Calculated properties

At the r2SCAN level, GdS3H3 (#176) shows an effective density of states at the valence band edge at 300 K of 1.7e+19 per cm³, a spacing between the uppermost valence band and the next one of like spin of 0.73 eV and an energy distance to the opposite-spin VBM of 0.01 eV. At the r2SCAN+U level, spinel NiLi2Ge3O8 shows an effective density of states at the valence band edge at 300 K of 2.3e+21 per cm³, a spacing between the uppermost valence band and the next one of like spin of 0.00 eV and an energy distance to the opposite-spin VBM of 0.76 eV. At the r2SCAN level, Tc2AcNaO8 (#82) shows an effective density of states at the valence band edge at 300 K of 9.8e+20 per cm³, a spacing between the uppermost valence band and the next one of like spin of 2.79 eV and an energy distance to the opposite-spin VBM of 0.10 eV. At the r2SCAN level, NpCrCaO6 (#15) shows an effective density of states at the valence band edge at 300 K of 6.7e+19 per cm³, a spacing between the uppermost valence band and the next one of like spin of 0.02 eV and an energy distance to the opposite-spin VBM of 1.02 eV.